First-principles data

In3AsS2 (Immm), (010) surface, 11.1 Å film by r²SCAN => work function 3.9 eV